First-principles data

## CH₃CHCH₂* on Al-terminated RuAl(100)
rev-vdW-DF2 results
remark: this method missed its lab check
adsorption energy (negative if bound): -0.86 eV
formation energy (against CH4(g) and H2(g)): 1.97 eV

## OH adsorbed on hydroxylated β-Ga2O3(010), with 5.8 terminal OH and 5.8 bridging OH per nm², molecular adsorption, coverage 0.73 nm⁻²
RPBE-D3//r2SCAN+rVV10 results
remark: not checked against measurements
adsorption energy (negative if bound): -0.98 eV

## BH₃ on Mo(321)
RPBE//rev-vdW-DF2 results
remark: the same calculation in rev-vdW-DF2 missed its lab check
adsorption energy (negative if bound): -2.29 eV

## atomic N adsorbed on bare cubic TaN(100), distorted, coverage 0.65 per nm²
r2SCAN+rVV10 results
remark: this method missed its lab check; the thin slab distorts; the surface is metastable, as it has a lower form; a bond of the surface opens
adsorption energy (negative if bound): -5.01 eV
adsorption energy (against half a free N2 molecule): -0.22 eV

## CoCp2 adsorbed on α-quartz SiO2(0001) with 9.7 geminal silanols per nm², molecular adsorption, coverage 0.70 nm⁻²
HSE06-D3//r2SCAN+rVV10 results
remark: the same calculation in r2SCAN+rVV10 missed its lab check
adsorption energy (negative if bound): -0.47 eV

## Mo(CO)₆ on an initially clean (100) surface of MgO, molecular adsorption, coverage 0.71 nm⁻²
r2SCAN+rVV10 results
remark: not checked against measurements; a bond of the surface opens
adsorption energy (negative if bound): -0.59 eV

## hexafluoroacetylacetone (enol) adsorbed on W(110), with half a layer of O in threefold hollows (2×1), molecular adsorption, coverage 0.88 nm⁻²
r2SCAN+rVV10 results
remark: not checked against measurements
adsorption energy (negative if bound): -1.69 eV

## CH4 adsorbed on Ge(100)-(2×1), with one OH and one H on each dimer, and every OH on the same side of the row, coverage 0.78 per nm², intact
ωB97M-V//r2SCAN+rVV10 results
remark: not checked against measurements
adsorption energy (negative if bound): -0.15 eV

## dmbd adsorbed on Ru(0001), dmbd: 2,3-dimethylbutadiene
RPBE//rev-vdW-DF2 results
remark: the same calculation in rev-vdW-DF2 missed its lab check
adsorption energy (negative if bound): -0.68 eV
formation energy (against CH4(g) and H2(g)): 5.83 eV

## Hf(NEt2)4 adsorbed on bare Cu(111), molecular adsorption, coverage 0.67 nm⁻²
vdW-DF2 results
remark: the same calculation in r2SCAN+rVV10 missed its lab check
adsorption energy (negative if bound): -1.02 eV

## SiCl₃I* on Si-terminated IrSi(011) (setting with b < a < c)
RPBE//rev-vdW-DF2 results
remark: the same calculation in rev-vdW-DF2 missed its lab check
adsorption energy (negative if bound): 0.30 eV
formation energy (against HCl(g), SiH4(g), HI(g) and H2(g)): -2.31 eV

## CH₃NHCHCH₂ on Co(0001)
optB88-vdW//rev-vdW-DF2 results
remark: the same calculation in rev-vdW-DF2 missed its lab check
adsorption energy (negative if bound): -1.41 eV
formation energy (against CH4(g), NH3(g) and H2(g)): 2.16 eV

## HCOOH adsorbed on H-terminated Si(111), with one H on each top Si atom, molecular adsorption, coverage 0.87 nm⁻²
HSE06-D3//r2SCAN+rVV10 results
remark: not checked against measurements
adsorption energy (negative if bound): -0.20 eV

## Co(CO)₃(NO) on Co/Si-terminated CoSi(100) with 6.8 preadsorbed Cl atoms/nm², in-plane cell area 1.17 nm²
rev-vdW-DF2 results
remark: this method missed its lab check on clean surfaces; the surface itself rearranges; a bond is so stretched that an adsorbate may be little more than its pieces; the layer rearranges into a higher form than its reference, and a lower one may exist
adsorption energy (negative if bound): -1.35 eV

## atomic N adsorbed on bare TiN(111), ending in Ti, coverage of 1.08 nm⁻²
r2SCAN+rVV10 results
remark: this method missed its lab check; the slab's magnetism is unchecked; the slab's magnetism is probably much exaggerated
adsorption energy (negative if bound): -7.66 eV
adsorption energy (against half a free N2 molecule): -2.87 eV

## atomic O adsorbed on β-Si3N4(0001) with 6.0 Si-H and 6.0 NH per nm², coverage of 0.67 nm⁻²
rev-vdW-DF2//r2SCAN+rVV10 results
remark: not checked against measurements; at best metastable, as a reacted form is lower in r2SCAN+rVV10; a bond of the surface opens
adsorption energy (negative if bound): -2.94 eV
adsorption energy (against half a free O2 molecule): 0.14 eV

## cyclo-[CH₂CH₂CH₂CHCH] on Al-terminated Al₃Ta(110)
optB88-vdW//rev-vdW-DF2 results
remark: the same calculation in rev-vdW-DF2 missed its lab check
adsorption energy (negative if bound): -0.69 eV
formation energy (against CH4(g) and H2(g)): 4.11 eV

## AlHI₂ adsorbed on Al-terminated γ-TiAl(110)
rev-vdW-DF2 results
remark: this method missed its lab check
adsorption energy (negative if bound): -2.28 eV
formation energy (against Al(s), HI(g) and H2(g)): -3.70 eV

## AlMe3 adsorbed on Si0.5Ge0.5(100)-(2×1), with one Cl on each dimer atom, coverage 0.82 per nm², intact
r2SCAN+rVV10 in VASP results
remark: not checked against measurements; one random arrangement of the alloy; counts from the monomer, though the vapour can be largely dimers; at best metastable, as a reacted form is lower in r2SCAN+rVV10
adsorption energy (negative if bound): -0.43 eV

## EtSH adsorbed on fluorinated monoclinic HfO2(001), with 7.6 bridging F per nm², coverage 0.95 per nm², intact
ωB97M-V//r2SCAN+rVV10 results
remark: not checked against measurements; one of several forms of this termination; the surface is metastable, as it has a lower form
adsorption energy (negative if bound): -1.18 eV

## CH₃Cl adsorbed on the (131) surface of C54-phase TiSi₂ with mixed Si/Ti termination (lattice parameters a < b < c)
optB88-vdW//rev-vdW-DF2 results
remark: the same calculation in rev-vdW-DF2 missed its lab check
adsorption energy (negative if bound): -0.98 eV
formation energy (against CH4(g), HCl(g) and H2(g)): -0.15 eV

## CH₃CH₂CH₃* on Al/Sc-terminated Al₃Sc(111)
rev-vdW-DF2 results
remark: this method missed its lab check
adsorption energy (negative if bound): -0.39 eV
formation energy (against CH4(g) and H2(g)): 0.94 eV

## BF3 adsorbed on amorphous Al2O3 with 7.2 F per nm², coverage 0.90 per nm², intact
HSE06-D3//r2SCAN+rVV10 results
remark: not checked against measurements; one small patch, and a learned potential made the glass; the surface is metastable, as it has a lower form; a bond of the surface opens
adsorption energy (negative if bound): -1.34 eV

## RuCp2 adsorbed on hydroxylated wurtzite ZnO(0001), with 5.6 bridging OH per nm², molecular adsorption, coverage 0.92 nm⁻²
HSE06-D3//r2SCAN+rVV10 results
remark: not checked against measurements; the slab has an unscreened polarization field
adsorption energy (negative if bound): -0.81 eV